- wurtzite AlN in P63mc, B on Al's site next to B on Al's site, charge +1, spin 1/2, about C1 symmetry, nucleus: Al with 4 N at 1.85 to 1.96 Å, 1.96 Å from the atom with the most spin: PBEsol on HSE06 geometries quadrupole coupling constant CQ(²⁷Al) 6.27 MHz, Voronoi spin population of the atom 0.003 electrons
- α-Al2O3 in R-3c, pair made of F substituting for O and Hf substituting for Al, charge -1, spin 1/2, about C1 symmetry, nucleus: Al with 5 O at 1.81 to 2.05 Å, 2.68 Å from the atom with the most spin: r2SCAN on HSE06 geometries quadrupole coupling constant CQ(²⁷Al) -10.1 MHz, Voronoi spin population of the atom 0.134 electrons